| compound | symmetry | system | theory | remark | result | experimental value |
|---|---|---|---|---|---|---|
| 3R-MoS2 | R3m | - | PBE+D3(BJ) | - | unit cell dimension a 3.152 Å; unit-cell parameter c 17.96 Å; D$_{calc}$ 5.162 g/cm³; mean nearest-neighbor separation 2.399 Å; average distance from S to its 3 nearest neighbors 2.399 Å | a = 3.17, c = 18.38 Å (3R), density = 5.0098 g/cm³ (3R, single crystal) |
| Ti$_{2}$HfCN$_{2}$ | C2 | - | GGA-PBEsol | doubtful: it relaxed to a cell whose proportions differ from the given one's by over 8% | mean density of states in a window of roughly ±0.4 eV centred on E$_{F}$ 0.343 states/eV per atom | - |
| magnesium metavanadate | C2/m | neutral oxygen vacancy (2-fold site), simulation box of 27 atoms | r²SCAN | doubtful: the result may have an error that comes from the set-up or the analysis | average outward breathing displacement of the defect's nearest neighbours 0.370 Å | - |
| Ti$_{3}$MoAl$_{8}$ | Imm2 | neutral aluminum vacancy (site 6 of 8), 24-atom simulation cell, with respect to the elemental phases | LDA | doubtful: it includes the strain energy of another functional's geometry | formation energy 1.98 eV | - |
| YSc$_{2}$N$_{3}$ | P$\bar{3}$m1 | - | SevenNet-0 (machine-learned potential) | - | polycrystalline shear modulus in the Voigt-Reuss-Hill approximation 102.7 GPa; Young's modulus E in the Hill approximation 261.2 GPa; elastic modulus C$_{11}$ 326.2 GPa; elastic modulus C$_{12}$ 127.3 GPa; elastic modulus C$_{13}$ 119.5 GPa; elastic modulus C$_{33}$ 328.4 GPa | - |
| WMo$_{2}$S$_{6}$ | Cm | isolated sheet, 2-layer stack | PBE+D3(BJ) | - | calculated lowest direct bandgap 1.201 eV | - |
| zinc telluride | I$\bar{4}$m2 | at a (001) biaxial strain of +1.5% | GGA-PBEsol | - | calculated widest gap in the density of states around E$_{F}$ 1.115 eV; calculated energy of the lowest unoccupied state relative to the highest occupied state 1.115 eV | unstrained ZnTe (cubic, F-43m): band gap = 2.26 eV (300 K) |
| WMoN$_{2}$ | P3m1 | - | LDA | - | mean density of states in a window of roughly ±0.2 eV centred on E$_{F}$ 0.637 states/eV per atom | - |
| BaCu$_{2}$As$_{2}$ | I4/mmm | nickel atom occupying a copper lattice site, 1-in-10 replacement | GGA-PBEsol | - | unit cell dimension a 4.176 Å; unit-cell parameter c 11.47 Å; average of the 4 shortest interatomic distances from the doping site 2.353 Å; change in cell volume per atom -0.470 % | - |
| SnS2 | Fd-3m | - | GGA-PBEsol | - | formation energy from the elements -0.43 eV/atom | SnS2 (P-3m1): formation enthalpy = -167 kJ/mol (298 K) |
| Pb$_{3}$Sn$_{2}$S$_{4}$Se | Cm | gallium atom occupying a tin lattice site (next to 3 S and 3 Se), 1-in-6 replacement | PET-MAD-S 1.6 (machine-learned potential) | - | substitutional energy 0.19 eV | - |
| ScCuSTe | Pmm2 | titanium atom occupying a scandium lattice site, 1-in-8 replacement | GGA-PBEsol | doubtful: the moment doesn't fit the electron count, so bands are partly filled on this k-mesh | total magnetic moment per cell 0.787 μB; largest local magnetic moment (spin contribution) 0.457 μB | - |